Simulation summary

Cd7HgSe8 (P3m1, no. 156) by PET-OMat-S (machine-learned potential) → shear modulus (Hill average) 15.66 GPa, Young's modulus (Hill average) 42.04 GPa, elastic constant C11 66.71 GPa, elastic constant C12 36.78 GPa, elastic constant C13 29.76 GPa, elastic constant C33 73.78 GPa
RbLiS (P63/mmc, no. 194) by PBEsol → shear modulus (Hill average) 19.14 GPa, Young's modulus (Hill average) 46.71 GPa, elastic constant C11 59.34 GPa, elastic constant C12 16.56 GPa, elastic constant C13 14.33 GPa
Ti4TaC2N3 (R3m, no. 160) by PET-MAD-S 1.6 (machine-learned potential) → shear modulus (Hill average) 160.0 GPa, Young's modulus (Hill average) 396.7 GPa, elastic constant C11 455.7 GPa, elastic constant C12 145.6 GPa, elastic constant C13 162.5 GPa, elastic constant C33 432.1 GPa
AgLi5AlSn (R3m, no. 160) by PET-OMat-S (machine-learned potential) → shear modulus (Hill average) 21.82 GPa, Young's modulus (Hill average) 54.44 GPa, elastic constant C11 77.53 GPa, elastic constant C12 19.98 GPa, elastic constant C13 10.33 GPa, elastic constant C33 87.40 GPa